BaMg2Zn (space group R3m) by SCAN => calculated energy gap 0.00 eV
In2Ga2N3As (space group Pm) by LDA => calculated energy gap 0.00 eV